Computed values

crystal; symmetry; system; functional; remark; result
ordered Cd0.8Hg0.2S0.8Se0.2 (11-20) surface; R3m; 4.2 Å film; HISS+SOC; -; ionization energy 6.68 eV
ordered InSe0.75S0.25; Pm; -; r2SCAN+D3(BJ); -; CBM effective mass 0.13 m0
Hf7C2N5; I4/mmm; Ti substituting for Hf (site 3 of 4), 7.14% Ti; r2SCAN; doubtful; DOS within ~0.4 eV of E_F 0.244 states/eV per atom
ordered In0.6Al0.4P0.4As0.6 (100) surface; Imm2; 4.1 Å film; HSE06; -; ionization energy 5.71 eV